- oxygen on Ir_ML/Ru/Os(0001): RPA (VASP) O adsorption energy from 1/2 to 1 ML -0.04 eV